Calculated properties

formula; symmetry; theory; calculated E_g^dir [eV]
Zn5CdSSe5; No. 8; r²SCAN; 1.757